According to ωB97M-V//ωB97X-D3(BJ), the reaction GaH<sub>2</sub>(OH<sub>2</sub>)(g) → GaH<sub>2</sub>(g) + H<sub>2</sub>O(g) (remark: not checked against measurements) has a bond dissociation energy at 0 K of 0.37 eV.
According to PBE0-D3(BJ)//ωB97X-D3(BJ), the reaction GeF<sub>3</sub>(g) → GeF<sub>2</sub>(g) + F(g) (remark: not checked against measurements) has a bond dissociation energy at 0 K of 2.85 eV.
According to RPBE, Al on Rh's site paired with one Rh vacancy in RhAl (Pm-3m) (remark: the same calculation in r2SCAN missed its lab check on diffusion in compounds) has an effective formation energy (stoichiometric crystal at 300 °C) of 3.41 eV.
At the r2SCAN+rVV10//rev-vdW-DF2 level, CH<sub>3</sub>CHCH<sub>3</sub> on the Si/Ti-terminated C54 TiSi<sub>2</sub>(131) surface (a < b < c setting) (remark: the same calculation in rev-vdW-DF2 missed its lab check) shows a formation energy (against CH4(g) and H2(g)) of 1.29 eV.